Simulation summary

At the PBE0-D3(BJ)//ωB97X-D3(BJ) level, gaseous Ir(OMe) (name: methoxoiridium) (remark: not checked against measurements; a ground state's spin is unsure) shows an EA_adiab of 1.29 eV.